Computed values

Formula  Symmetry  Theory  DOS near E$_{F}$ (about ±0.2 eV) [states/eV per atom]
Y$_{3}$C$_{2}$  P$\bar{3}$m1, no. 164  r²SCAN  0.325